Calculated properties

When a surface Hf atom (bonded to 6 O, and to F of the adsorbate; 3.1 Å below the adsorbate-free surface's top heavy atom) beside intact adsorbed WF6 on amorphous HfO2 surface at a coverage of 6.7 OH per nm² (coverage 0.84 per nm²) is calculated with r²SCAN on r²SCAN+rVV10 geometries (remark: one small patch, and a learned potential made the glass; partly dissociated, with a bond stretched by over 18%; a bond of the surface opens), the initial-state Bader charge of Hf (no core hole) is 2.70 e and the Bader charge on Hf in the core-hole state, including the charge of the hole is 2.86 e.